DFT results

In$_{4}$HfTiSe$_{6}$ (indium hafnium titanium selenide) [Pm, monoclinic] was studied in HSE06 (remark: doubtful: it includes the strain energy of another functional's geometry), where its energy of mixing from In2TiSe3 and In2HfSe3 in the P21/m structure equals 3.171 meV/atom.